Calculated properties

olivine-type NaLuSiO4 (110) surface by r²SCAN → surface energy 1.2 J/m²
MgCdTe2 (100) surface (space group I-42d, no. 122) by r2SCAN+rVV10 → surface energy 0.5 J/m²
La2YB3O9 (31-1) surface (space group C2/c, no. 15) by r²SCAN → surface energy 0.7 J/m²
Ni3Ga3Ge4 (111) surface (space group Im-3m, no. 229), no spin by r²SCAN → surface energy 0.7 J/m²